When the (100) surface of MoSi2-type Au2Al (space group I4/mmm) (10.0 Å film) is calculated with vdW-DF-cx, the density of states within about 0.2 eV of the Fermi energy is 0.337 states/eV per atom. We ran PET-MAD-S 1.6 (machine-learned potential) on neutral antisite molybdenum on the tantalum sublattice in Mo1 Nb2 Ta1 W4 (space group Pmmm, orthorhombic) (32 atoms per supercell, pure elements as reference) and found that its E_f is 0.06 eV. We ran TM on an iron atom occupying a palladium lattice site (site 3 of 4) in In2 Ni1 Pd9 (space group P4/mmm, tetragonal) (1 of 18 replaced) and found that its density of states within about 0.4 eV of the Fermi energy is 0.896 states/eV per atom and its maximum spin magnetic moment on a single atom is 3.030 μ_B. We ran DFT (r2SCAN) on Sn2SeTe (space group Pmc21) and found that its compression modulus is 21 GPa. We ran HSE06+D3(BJ) on a scandium atom occupying a zirconium lattice site in Hf2 S4 Se2 Zr1 (space group P1, triclinic) (1 of 4 replaced) and found that its ΔE_sub is 0.50 eV. We ran BEEF-vdW on a sodium atom occupying a tantalum lattice site in α-Ta2C (1 of 18 replaced) and found that its density of states within about 0.4 eV of the Fermi energy is 0.387 states/eV per atom. When the (110) surface plane of Au5 Zn2 (space group C2/c, monoclinic) (9.1 Å thick film) is calculated with v2-sregTM, the theoretical band gap is 0.00 eV. When the (010) surface plane of N6 Ta1 Ti2 Zr3 (space group C2/m, monoclinic) (4.7 Å thick film) is calculated with DFT (r2SCAN), the surface energy per unit area is 2.70 J m-2. We ran PBEsol+SOC on Nb substituting for Y in YScO3 (space group Pnma) (25% Nb) and found that its cell spin magnetic moment is 1.993 μ_B, its maximum spin magnetic moment on a single atom is 1.301 μ_B and its max. abs. orbital moment on a single atom is 0.051 μ_B. When a hafnium atom occupying a zirconium lattice site (site 3 of 3) in N6 Sc1 Zr5 (space group C2/m, monoclinic) (1 of 15 replaced) is calculated with DFT (PBEsol) (remark: doubtful: two programs disagree under PBEsol), the ΔE_sub is 0.04 eV. When Co2 Fe1 Ni4 Pd1 (space group P-4m2, tetragonal) is calculated with DFT (PBEsol), the density of states within about 0.4 eV of the Fermi energy is 1.137 states/eV per atom, the near-E_F spin polarization is -57.42 % and the maximum spin magnetic moment on a single atom is 2.670 μ_B. We ran N12 on Pd substituting for Au in Zr2AuAl2 (space group P4/mbm) (1 in 8) and found that its density of states within about 0.4 eV of the Fermi energy is 0.450 states/eV per atom.